- KNa4F5 (R-3m): r2SCAN+U total magnetic moment per atom 0.00 Bohr magnetons per atom
- niobium vanadium boride NbVB4 (Immm): r2SCAN meta-GGA total magnetic moment per atom 0.00 Bohr magnetons per atom